Simulation summary

Formula & Symmetry & Case & Theory & Remark & Result \\
\hline
Ge$_2$Si (11$\bar{2}$0) surface & P3m1 & H-terminated 7.9 Å slab & r2SCAN & doubtful: it includes the strain energy of another functional's geometry & surface energy referenced to the bulk and molecular H$_2$ 0.269 J/m² \\
Al$_3$Ir$_2$Rh & P$\bar{3}$m1 & - & PBE & - & formation energy per atom -0.99 eV/atom \\